We ran r2SCAN meta-GGA on CeFeSi (space group P4/nmm) and found that its energy above hull is 29 meV/atom.
We ran r²SCAN+rVV10 on monoclinic Rb8I4Br3 (space group C2/m, monoclinic) and found that its energy above hull is 34 meV/atom, its cohesive energy is 2.80 eV/atom, its density is 3.30 g/cm³ and its formation energy with spin-orbit coupling is -1.664 eV/atom.
When La2RhAl4Ge2 (space group I4/mmm) is calculated with r2SCAN meta-GGA, the energy above hull is 3 meV/atom, the cohesive energy is 4.76 eV/atom, the states at Fermi level is 0.34 per eV per atom and the unenhanced Sommerfeld coefficient is 7.29 mJ/(mol K²).
We ran r2SCAN meta-GGA on TiNbCAs (space group P-6m2) and found that its energy above hull is 3 meV/atom.